Computed values

Cd1 K6 Te4 (P63mc, #186)
functional: at 0 K, r2SCAN+rVV10
max. clamped EO coefficient r_ij: 4.55 pm/V
maximum clamped electro-optic figure of merit n³r: 37.1 pm/V
clamped n³r/ε in the optimal direction (ε parallel to the applied field): 4.78 pm/V

CdZn2Te3 (Cc)
functional: at 0 K, r2SCAN+rVV10
max. clamped EO coefficient r_ij: 4.90 pm/V
n³r^S in the optimum orientation: 105.9 pm/V
max. n³r^S/ε (ε parallel to the field): 10.11 pm/V

SrAs2S4 (P1)
functional: at 0 K, r2SCAN+rVV10
max. clamped EO coefficient r_ij: 33.16 pm/V
maximum clamped electro-optic figure of merit n³r: 585.0 pm/V
clamped n³r/ε in the optimal direction (ε parallel to the applied field): 29.96 pm/V

B6 O15 Tm4 (C2/c, #15)
functional: at 0 K, the Pockels tensor
max. clamped EO coefficient r_ij: 0.00 pm/V
max. n³r^S/ε (ε parallel to the field): 0.00 pm/V
n³r^S in the optimum orientation: 0.0 pm/V

F1 N3 O2 S1 (Cc, #9)
functional: at 0 K, r2SCAN+rVV10
max. clamped EO coefficient r_ij: 2.45 pm/V
maximum clamped electro-optic figure of merit n³r: 9.0 pm/V
clamped n³r/ε in the optimal direction (ε parallel to the applied field): 3.36 pm/V

defect chalcopyrite ZnGa2Se4 (I-4)
functional: at 0 K, r2SCAN
max. clamped EO coefficient r_ij: 3.85 pm/V
max. n³r^S/ε (ε parallel to the field): 6.90 pm/V
n³r^S in the optimum orientation: 67.4 pm/V

Ag1 As2 La1 Zn1 (P2/m, #10)
functional: at 0 K, the Pockels tensor
max. clamped EO coefficient r_ij: 0.00 pm/V
maximum clamped electro-optic figure of merit n³r: 0.00 pm/V
clamped n³r/ε in the optimal direction (ε parallel to the applied field): 0.00 pm/V

sillenite Bi12TiO20
functional: at 0 K, r2SCAN+rVV10
max. clamped EO coefficient r_ij: 4.79 pm/V
maximum clamped electro-optic figure of merit n³r: 67.0 pm/V
clamped n³r/ε in the optimal direction (ε parallel to the applied field): 1.85 pm/V

brownmillerite Sr2In2O5
functional: at 0 K, r2SCAN
max. clamped EO coefficient r_ij: 2.93 pm/V
max. n³r^S/ε (ε parallel to the field): 1.38 pm/V
n³r^S in the optimum orientation: 21.8 pm/V

C6 N6 O3 (P21, #4)
functional: at 0 K, r2SCAN+rVV10
max. clamped EO coefficient r_ij: 0.76 pm/V
maximum clamped electro-optic figure of merit n³r: 4.5 pm/V
clamped n³r/ε in the optimal direction (ε parallel to the applied field): 1.66 pm/V

Be1 Ca1 O5 Pr2 (Pna21, #33)
functional: at 0 K, r2SCAN
max. clamped EO coefficient r_ij: 1.51 pm/V
max. n³r^S/ε (ε parallel to the field): 0.68 pm/V
n³r^S in the optimum orientation: 13.85 pm/V

wurtzite MgTe
functional: at 0 K, r2SCAN+rVV10
max. clamped EO coefficient r_ij: 0.65 pm/V
n³r^S in the optimum orientation: 7.3 pm/V
max. n³r^S/ε (ε parallel to the field): 0.97 pm/V

ordered ZrSe1.5S1.5 (Pm, #6)
functional: at 0 K, r2SCAN+rVV10
max. clamped EO coefficient r_ij: 3.53 pm/V
maximum clamped electro-optic figure of merit n³r: 84.4 pm/V
clamped n³r/ε in the optimal direction (ε parallel to the applied field): 8.77 pm/V

Te1 Zn1
functional: at 0 K, r2SCAN
max. clamped EO coefficient r_ij: 4.50 pm/V
n³r^S in the optimum orientation: 98.8 pm/V
max. n³r^S/ε (ε parallel to the field): 9.39 pm/V

O3 Pb1 Rb2 (Cmc21, #36)
functional: at 0 K, r2SCAN+rVV10
max. clamped EO coefficient r_ij: 2.71 pm/V
maximum clamped electro-optic figure of merit n³r: 17.0 pm/V
clamped n³r/ε in the optimal direction (ε parallel to the applied field): 2.22 pm/V

H1 P1 S2 (Pna21, #33)
functional: at 0 K, r2SCAN
max. clamped EO coefficient r_ij: 2.18 pm/V
max. n³r^S/ε (ε parallel to the field): 4.13 pm/V
n³r^S in the optimum orientation: 17.8 pm/V

Ag2SiO3 (P212121)
functional: at 0 K, r2SCAN
max. clamped EO coefficient r_ij: 0.32 pm/V
clamped n³r/ε in the optimal direction (ε parallel to the applied field): 0.32 pm/V
maximum clamped electro-optic figure of merit n³r: 2.8 pm/V

Be1 O4 P1 Rb1 (Pna21, #33)
functional: at 0 K, r2SCAN
max. clamped EO coefficient r_ij: 0.66 pm/V
max. n³r^S/ε (ε parallel to the field): 0.39 pm/V
n³r^S in the optimum orientation: 2.52 pm/V

CdZn3S4 (P-43m)
functional: at 0 K, r2SCAN
max. clamped EO coefficient r_ij: 2.52 pm/V
max. n³r^S/ε (ε parallel to the field): 3.66 pm/V
n³r^S in the optimum orientation: 32.2 pm/V

defect chalcopyrite HgGa2S4 (I-4)
functional: at 0 K, r2SCAN
max. clamped EO coefficient r_ij: 5.85 pm/V
max. n³r^S/ε (ε parallel to the field): 7.78 pm/V
n³r^S in the optimum orientation: 87.2 pm/V

B1 C4 Cu1 N4 (P-43m, #215)
functional: at 0 K, r2SCAN+rVV10
max. clamped EO coefficient r_ij: 9.93 pm/V
maximum clamped electro-optic figure of merit n³r: 55.4 pm/V
clamped n³r/ε in the optimal direction (ε parallel to the applied field): 16.67 pm/V

Cd2 Se3 Zn1 (Cc, #9)
functional: at 0 K, r2SCAN+rVV10
max. clamped EO coefficient r_ij: 3.91 pm/V
n³r^S in the optimum orientation: 65.3 pm/V
max. n³r^S/ε (ε parallel to the field): 6.64 pm/V

Cu1 In1 Mg2 S4 (Pmn21, #31)
functional: at 0 K, r2SCAN
max. clamped EO coefficient r_ij: 0.59 pm/V
n³r^S in the optimum orientation: 7.6 pm/V
max. n³r^S/ε (ε parallel to the field): 0.95 pm/V

Ag2 Mg1 Si1 Te4 (I-42m, #121)
functional: at 0 K, r2SCAN+rVV10
max. clamped EO coefficient r_ij: 5.77 pm/V
n³r^S in the optimum orientation: 129.7 pm/V
max. n³r^S/ε (ε parallel to the field): 13.19 pm/V

Cd1 Mg1 Te4 Zn2 (I-4, #82)
functional: at 0 K, r2SCAN+rVV10
max. clamped EO coefficient r_ij: 4.18 pm/V
n³r^S in the optimum orientation: 75.8 pm/V
max. n³r^S/ε (ε parallel to the field): 7.95 pm/V

ZnScGaO4 (P4322)
functional: at 0 K, r2SCAN+rVV10
max. clamped EO coefficient r_ij: 0.02 pm/V
maximum clamped electro-optic figure of merit n³r: 0.10 pm/V
clamped n³r/ε in the optimal direction (ε parallel to the applied field): 0.01 pm/V

Rb3BiO3 (P213)
functional: at 0 K, r2SCAN+rVV10
max. clamped EO coefficient r_ij: 0.09 pm/V
maximum clamped electro-optic figure of merit n³r: 0.50 pm/V
clamped n³r/ε in the optimal direction (ε parallel to the applied field): 0.07 pm/V

ordered Ga0.25Al0.75N (Pm, #6)
functional: at 0 K, r2SCAN
max. clamped EO coefficient r_ij: 1.78 pm/V
max. n³r^S/ε (ε parallel to the field): 1.87 pm/V
n³r^S in the optimum orientation: 17.5 pm/V

Cd1 Mg1 S4 Zn2 (I-42m, #121)
functional: at 0 K, r2SCAN
max. clamped EO coefficient r_ij: 2.01 pm/V
max. n³r^S/ε (ε parallel to the field): 2.75 pm/V
n³r^S in the optimum orientation: 22.3 pm/V

Ag2 Cd1 Ge1 S4 (Pmn21, #31)
functional: at 0 K, r2SCAN+rVV10
max. clamped EO coefficient r_ij: 4.02 pm/V
n³r^S in the optimum orientation: 67.4 pm/V
max. n³r^S/ε (ε parallel to the field): 7.21 pm/V

Be1 Ge1 Li2 Se4 (I-4, #82)
functional: at 0 K, r2SCAN
max. clamped EO coefficient r_ij: 3.88 pm/V
max. n³r^S/ε (ε parallel to the field): 6.31 pm/V
n³r^S in the optimum orientation: 49.5 pm/V

defect chalcopyrite ZnGa2Te4
functional: at 0 K, r2SCAN
max. clamped EO coefficient r_ij: 6.07 pm/V
max. n³r^S/ε (ε parallel to the field): 13.96 pm/V
n³r^S in the optimum orientation: 161.7 pm/V